According to rev-vdW-DF2, Mo(CO)5 adspecies on the Si termination of tetragonal MoSi2(112) has a minimum adsorbate–surface Mo–Si distance of 2.64 Å, a longest molybdenum-carbon bond length in the adsorbate of 2.08 Å and a longest carbon-oxygen bond length in the adsorbate of 1.16 Å.

At the rev-vdW-DF2 level, MoCl2 adsorbed on Si-terminated Mo5Si3(110) shows a minimum adsorbate–surface Mo–Si distance of 2.36 Å, a minimum Mo-Mo bond length between adsorbate and surface of 2.80 Å, a minimum adsorbate–surface Cl–Mo distance of 2.50 Å and a d(Mo–Cl) in the adsorbate of 2.59 Å.